Calculated properties

compound & symmetry & measured & functional & result \\
\hline
BiAsO$_{4}$ & P2$_{1}$/c, #14 & density 7.14 g/cm³ (monoclinic, 298 K) & r²SCAN & theoretical density 7.14 g/cm³; energy relative to competing phases -135 meV atom⁻¹; cohesive energy 4.18 eV per atom \\
Ba$_{2}$Rh$_{5}$B$_{4}$ & Fmmm, #69 & - & r²SCAN & magnetic moment per atom 0.00 μB/atom \\
PdTlPb & F-43m & - & r2SCAN+rVV10 & magnetic moment per atom 0.00 μB/atom \\
SmRu$_{2}$Be$_{2}$ & I4/mmm, #139 & - & r²SCAN & atomic volume 15.2 Å3/atom \\